DFT results

According to HISS, a Nb_{Hf} center in monoclinic HfO₂ (total magnetic moment 1 μB for q = 0 and 2 μB for q = -1) (remark: such values missed their lab check) has a lattice relaxation energy in charge state 0, starting from the relaxed structure of charge state -1 of 1.01 eV, a Huang–Rhys S of the final charge state 0 after a vertical transition at the geometry of charge state -1 of 17, an effective mode energy in charge state 0, one-dimensional 0/-1 configuration coordinate of 55 meV, a lattice relaxation energy in charge state -1, starting from the relaxed structure of charge state 0 of 1.01 eV, a Huang–Rhys S of the final charge state -1 after a vertical transition at the geometry of charge state 0 of 17 and an effective mode energy in charge state -1, one-dimensional 0/-1 configuration coordinate of 53 meV.
At the r2SCAN level, a nearest-neighbor Vac_{N}–Vac_{Si} pair in β-Si₃N₄ [P6₃/m] (N site type: 3 × Si at mean 1.73 Å, spin polarization 0 μB at q = -1 and 1 μB at q = -2, metastable minimum used for q = -1) (remark: a lower electronic state was found; one charge is never the lowest (negative U); such values missed their lab check) shows a lattice relaxation energy in charge state -1, starting from the relaxed structure of charge state -2 of 0.30 eV, a Huang–Rhys S of the final charge state -1 after a vertical transition at the geometry of charge state -2 of 3.2, an effective mode energy in charge state -1, one-dimensional -1/-2 configuration coordinate of 59 meV, a lattice relaxation energy in charge state -2, starting from the relaxed structure of charge state -1 of 0.30 eV, a Huang–Rhys S of the final charge state -2 after a vertical transition at the geometry of charge state -1 of 3.2 and an effective mode energy in charge state -2, one-dimensional -1/-2 configuration coordinate of 62 meV.
At the DD-r2SCAN level, a P_{O} center in α-quartz SiO₂ (total spin moment of 1 μB in the +4 charge state and 0 μB in the +3 charge state, with a metastable structure in the +3 charge state) (remark: it has rearranged away from the named sites; one charge is never the lowest (negative U); a lower electronic state was found; an unsure charge correction; such values missed their lab check) shows a lattice relaxation energy in charge state +4, starting from the relaxed structure of charge state +3 of 1.26 eV, a Huang–Rhys S of the final charge state +4 after a vertical transition at the geometry of charge state +3 of 28, an effective mode energy in charge state +4, one-dimensional +4/+3 configuration coordinate of 37 meV, a lattice relaxation energy in charge state +3, starting from the relaxed structure of charge state +4 of 1.19 eV, a Huang–Rhys S of the final charge state +3 after a vertical transition at the geometry of charge state +4 of 32 and an effective mode energy in charge state +3, one-dimensional +4/+3 configuration coordinate of 29 meV.
At the r2SCAN level, a nearest-neighbor B_{Si}–Niᵢ pair in Si (total magnetic moment 1 μB for q = 0 and 0 μB for q = -1) (remark: from an extrapolated curve; such values missed their lab check) shows a lattice relaxation energy in charge state 0, starting from the relaxed structure of charge state -1 of 0.17 eV.
According to DD-r2SCAN, a Pt_{Ga} center in GaN (total magnetic moment 2 μB for q = +1 and 3 μB for q = 0) (remark: such values missed their lab check) has a lattice relaxation energy in charge state +1, starting from the relaxed structure of charge state 0 of 0.53 eV, a Huang–Rhys S of the final charge state +1 after a vertical transition at the geometry of charge state 0 of 14, an effective mode energy in charge state +1, one-dimensional +1/0 configuration coordinate of 32 meV, a lattice relaxation energy in charge state 0, starting from the relaxed structure of charge state +1 of 0.61 eV, a Huang–Rhys S of the final charge state 0 after a vertical transition at the geometry of charge state +1 of 15 and an effective mode energy in charge state 0, one-dimensional +1/0 configuration coordinate of 34 meV.
According to r2SCAN, Ti on Si's site in 4H-SiC [P63mc] (on the quasi-cubic site of Si, net spin 0 μB at charge 0 and 1 μB at charge -1) (remark: one charge would lose its carrier to a band; such values missed their lab check) has a lattice relaxation energy in charge state 0, starting from the relaxed structure of charge state -1 of 0.35 eV, a Huang–Rhys S of the final charge state 0 after a vertical transition at the geometry of charge state -1 of 5.7, an effective mode energy in charge state 0, one-dimensional 0/-1 configuration coordinate of 51 meV, an effective mode energy in charge state -1, one-dimensional 0/-1 configuration coordinate of 46 meV and an emission FWHM at 0 K for hole capture in charge state -1 of 0.37 eV.
At the r2SCAN level, a Ruᵢ center in α-Al₂O₃ [R3̄c] (total spin moment of 1 μB in the +3 charge state and 0 μB in the +2 charge state, with a metastable structure in the +2 charge state) (remark: such values missed their lab check) shows a lattice relaxation energy in charge state +3, starting from the relaxed structure of charge state +2 of 1.03 eV, a Huang–Rhys S of the final charge state +3 after a vertical transition at the geometry of charge state +2 of 12, an effective mode energy in charge state +3, one-dimensional +3/+2 configuration coordinate of 74 meV, a lattice relaxation energy in charge state +2, starting from the relaxed structure of charge state +3 of 1.06 eV, a Huang–Rhys S of the final charge state +2 after a vertical transition at the geometry of charge state +3 of 12 and an effective mode energy in charge state +2, one-dimensional +3/+2 configuration coordinate of 76 meV.